Simulation summary

formula	space group	system	functional	remark	result
Mg- and W-codoped o-ZrO₂ (Pca2₁), Mg at 3.12% and W at 3.12% of the cation sublattice	-	zero stress, single Zr₃₀MgWO₆₄ SQS, homogeneous polarization switching via the tetragonal phase	HSE06 on r2SCAN+rVV10 geometries	-	theoretical energy band gap (at the transition state) 4.17 eV
tetragonal (P42/nmc) HfO2 with Se on 1.56% of the anion sites	-	stress-free, Hf32O63Se cell	LDA	the same calculation in r2SCAN+rVV10 missed its lab check; the tetragonal cell is distorted, and is tetragonal only on average	energy relative to the polar orthorhombic Pca2_1 phase 70.2 meV per formula unit
cubic scandium(III) oxide	Ia3̄	(Mg(Sc)–Hᵢ) defect complex, charge 0, on the Sc site with 6 O at 2.08 to 2.16 Å, atom: Mg with 1 H at 2.02 Å and 6 O at 2.05 to 2.19 Å, part of the defect	HSE06 ΔSCF on r2SCAN geometries	such values missed their lab check, which had only other elements; the frozen core may make Mg's shifts 10 to 20% too large	ΔE_B(Mg 2p) relative to Mg_Sc (q = -1) 0.43 eV
pristine monoclinic HfO₂(001)	-	surface Hf atom (bonded to 5 O, and to N of the adsorbate; 0.8 Å below the adsorbate-free surface's top heavy atom) beside intact adsorbed HNMe2, surface coverage 0.95 nm⁻²	PBEsol ΔSCF on r2SCAN+rVV10 geometries	its lab check passed, but had no case like this; the surface is metastable, as it has a lower form; its calibration, in a metal, may not carry over; less sure for a transition metal in a compound	Hf 4f7/2 binding energy (referenced to the vacuum level of the adsorbate-free surface, calibrated to one measured line) 21.76 eV
aluminum nitride	-	(Be(Al)–V(N)) defect complex, charge -1, spin 1/2, about Cs symmetry, nucleus: Al with 3 N at 1.92 to 1.96 Å, 2.98 Å from the atom with the most spin, mean of 2 alike	r2SCAN on HSE06 geometries	the isotropic part lacks core polarization	a_iso(²⁷Al) 79.1 MHz; b(²⁷Al) = (A_∥ − A_iso)/2 14.6 MHz
reaction NiCp(NO)* → Ni(cyclo[CCHCHCHCH])(NO)* + H* on Ni/Si-terminated NiSi(111) precovered with 7.8 Ni per nm²	-	1.16 nm² of surface per periodic cell	RPBE//rev-vdW-DF2	-	E_a from the adsorbed reactant 0.88 eV; transition-state energy relative to the gas-phase reactant -0.62 eV
pristine GaAs(110) surface	-	reaction MeOH → OMe* + H* (dissociative adsorption), cell cross-section 1.35 nm² parallel to the surface	r2SCAN+rVV10	-	TS distance between the H and As atoms that become bonded 1.69 Å; TS distance between the O and Ga atoms that become bonded 1.89 Å; TS bond length of the H–O bond that is cleaved 1.47 Å; lower bound on the imaginary frequency of the transition state 716 cm^-1
Mg-decorated Σ3(110) twist GB in bcc-Mo	-	solute coverage of 1.19 nm⁻²	RPBE	the same calculation in r2SCAN missed its lab check; the solute's site lies off the boundary plane	segregation energy at the most stable site, relative to the most stable site in bulk Mo (negative = bound) 0.05 eV
gallium(III) nitride	-	Ru(Ga), charge +2, spin 1/2, about Cs symmetry, nucleus: N with 1 Ru at 1.93 Å and 3 Ga at 2.02 to 2.03 Å, 1.93 Å from the atom with the most spin	PBEsol on HSE06 geometries	-	¹⁴N isotropic hyperfine coupling constant 0.68 MHz; ¹⁴N anisotropic hyperfine constant b (A∥ = a + 2b) 3.62 MHz; ¹⁴N nuclear quadrupole coupling constant 1.31 MHz; N↑ − N↓ in the atom's Voronoi cell 0.068 electrons
corundum (aluminium oxide)	-	(Y(Al)–Hᵢ) defect complex, charge -1, atom: Al with 1 H at 1.59 Å and 6 O at 1.91 to 2.10 Å, 1.6 Å from the defect	r²SCAN	-	ground-state partial charge on aluminum from Bader analysis 2.50 e; change in Al Bader charge relative to the perfect crystal -0.01 e
Rh	Fm-3m	step along [001] on the (110) surface, unreconstructed, one layer high, from the vicinal (430) surface with terraces 9.3 Å wide	LDA on rescaled PBEsol geometries	rough, as it depends on the slab's thickness; such dipoles came out smaller than the few measured ones	dipole moment per step-edge period μ_step (positive for a work function decrease) 0.024 D
Zr-N scission by HCl at an oxidized Zr nitride surface (aqueous, cluster model Zr(OH)₃-NHZr(OH)₃)	-	3 additional explicit water molecules, 1 M preassociated etchant, incoming ligand binds to the metal first	ωB97M-V/SMD//B3LYP-D4	this method missed its lab check; the metal has fewer neighbors than in many solids, so may react far more easily than its film; the metal may hold too few waters; ωB97M-V's barriers on metals are below measured ones; forms with a further bridge, which can be much lower, were left out	activation free energy at 25 °C (largest rise from the reactants or any earlier minimum) 47.9 kJ mol⁻¹; log10 of the Eyring rate constant per bond (s⁻¹) at 25 °C and 1 M preassociated etchant 4.4
monoclinic gallia	-	(In(Ga)–Zn(Ga)) defect complex, charge 0, spin 1/2, on the Ga site with 4 O at a mean 1.84 Å and the Ga site with 6 O at a mean 2.00 Å, about Cs symmetry, nucleus: O with 1 Zn at 2.02 Å and 2 Ga at 2.05 Å, with the most spin	HSE06	-	isotropic hyperfine parameter a for ¹⁷O -51.5 MHz; ¹⁷O anisotropic HFCC A_aniso (A∥ = A_iso + 2A_aniso) -128 MHz; ¹⁷O quadrupole coupling constant -13.6 MHz; asymmetry parameter η 0.01; N↑ − N↓ in the atom's Voronoi cell 0.869 electrons; N_s↑ − N_s↓ in the atom's PAW sphere 0.013 electrons
AlMo₃	Pm3̄n	Os diffusion by exchange with a vacancy, on the Mo sublattice, in a pair with one Mo vacancy	r²SCAN	-	Bader charge on Os at the saddle point -1.91 e; μ(Os) at the transition state 0 μB; transition-state relaxation volume -2.0 Å3; shortest Os-Mo interatomic distance at the saddle point 2.49 Å; shortest Os-Al interatomic distance at the saddle point 2.65 Å
H-terminated Si(110) (one H per surface Si atom)	-	etch step (*Si)Si(OH)3 + H2O(g) → *SiH + Si(OH)4(g) (H2O breaking the last Si-Si back bond; once the site has reacted with 2 H2O), computational cell spanning 1.25 nm² in the surface plane	transition-state theory on rev-vdW-DF2//r2SCAN+rVV10	r2SCAN+rVV10 missed its lab check on barriers	base-10 logarithm of the reaction rate in s⁻¹ per unoccupied site, starting from the gaseous reactant at 1 Torr and 25 °C -11.3; base-10 logarithm of the reaction rate in s⁻¹ per unoccupied site, starting from the gaseous reactant at 1 Torr and 250 °C -5.8; base-10 logarithm of the reaction rate in s⁻¹ per unoccupied site, starting from the gaseous reactant at 1 Torr and 600 °C -2.8; common logarithm of the rate coefficient in s⁻¹ for crossing the barrier from the adsorbed state at 25 °C -7.8; common logarithm of the rate coefficient in s⁻¹ for crossing the barrier from the adsorbed state at 250 °C 0.5; common logarithm of the rate coefficient in s⁻¹ for crossing the barrier from the adsorbed state at 600 °C 4.9
solution equilibrium [Ca(C₂H₄NO₂)(H₂O)₅]^+ + H₂O <=> [Ca(C₂H₄NO₂)(OH)(H₂O)₅] + H^+ (water as solvent)	-	ligand, in any protonation state: glycinate	r2SCAN-D4/SMD//B3LYP-D4 with no outer waters and a literature proton hydration energy	the same calculation in ωB97M-V/SMD missed its lab check; the method's mean absolute error on like measurements is 4.0 log units	pK_a at 25 °C 15.5
α-cristobalite SiO2(101) with 4.9 single silanols per nm²	-	band of the O-H stretch of weakly hydrogen-bonded OH bonded to Si (the lower in wavenumber of 2 such; one mode per cell) at the reacting site before the step O-H* + Hf(MeCp)2Me(OMe) → O-Hf(MeCp)Me(OMe)* + MeCpH, 1.6 nm² cell	PBEsol	not checked against measurements	IR intensity per cell from the dynamic dipole normal to the surface 15 km/mol
HZO	Pc	(F(O)–F(O)) defect complex, polar orthorhombic phase, Hf and Zr in alternate (001) planes, charge -1, spin 1/2, on the O site with 1 Hf and 2 Zr at a mean 2.11 Å and the O site with 1 Hf and 2 Zr at a mean 2.11 Å, about C1 symmetry, nucleus: Zr with 6 O at 2.09 to 2.55 Å and 1 F at 2.14 Å, 3.31 Å from the atom with the most spin	r2SCAN on HSE06 geometries	hardly checked against measurements for such a metal; this charge is never the stable one; the orbital term is left out, and may be large; the isotropic part lacks core polarization; in a test radical the isotropic part was over 25% off the all-electron value	⁹¹Zr dipolar hyperfine term T (A∥ = a_iso + 2T) -7.85 MHz
the reaction AlH2F* → AlHF* + H* on Al-terminated Ni2Al3(10-11)	-	-	r2SCAN+rVV10//rev-vdW-DF2	this method puts whole depositions too far uphill	reaction energy relative to isolated adsorbed species, without coadsorbate interactions 0.09 eV
zinc(II) selenide	-	Sb(Zn), q = +1, without phonon-carrier scattering	PBEsol (partly with r2SCAN force constants) + T-matrix and Boltzmann transport	the same calculation in r2SCAN missed its lab check on dopants that give free carriers; the defect's scattering is probably a little low; from a small supercell, whose images affect the defect strongly	κ_L at 300 K with 1 × 10¹⁷ defects/cm³ 18.1 W/m-K; 300 K lattice thermal conductivity at a defect density of 1E18 cm-3 17.4 W/m-K; lattice thermal conductivity (LTC) with 1 × 10^19 defects/cm^3 at T = 300 K 14.7 W/m-K; κ_L at 300 K with 1 × 10²⁰ defects/cm³ 9.44 W/m-K; κ_L at 300 K with 1 × 10²¹ defects/cm³ 4.24 W/m-K
product complex of the gas-phase protolysis Mo(CH2CHCH2)Cp(CO)2 + HBr → MoCpBr(CO)2 + CH3CHCH2	-	multiplicity: singlet	ωB97M-V//ωB97X-D3(BJ)	not checked against measurements	enthalpy change from the free reactants at 298 K -87.9 kJ mol⁻¹
gaseous GeCl3(SMe)	-	name: trichloro(methanethiolato)germane	binary-encounter-Bethe (BEB) theory on G0W0 levels//ωB97X-D3(BJ)	this method missed its lab check	peak total electron-impact ionisation cross-section 19.8 Å²
gas-phase protolysis YCp3 + CH3OH → Y(CH3O)Cp2 + CpH	-	-	ωB97M-V//ωB97X-D3(BJ)	this method missed its lab check on transition metals' reaction enthalpies	heat of reaction ΔH at 298 K 17.3 kJ mol⁻¹; molar Gibbs energy change on reaction at 100 °C and a pressure of 1 bar -4.4 kJ mol⁻¹; molar Gibbs energy change on reaction at 200 °C and a pressure of 1 bar -9.2 kJ mol⁻¹; molar Gibbs energy change on reaction at 300 °C and a pressure of 1 bar -13.8 kJ mol⁻¹; molar Gibbs energy change on reaction at 400 °C and a pressure of 1 bar -18.2 kJ mol⁻¹
LiF(100)	-	ligand transfer F* + SiI(CH3)3 → I* + SiF(CH3)3, which hands I to a top Li atom (originally bonded to 5 F), 1.18 nm² cell	r2SCAN+rVV10	the product has a lower form	ΔE_ZPE for the reaction, from isolated reactants to isolated products 0.05 eV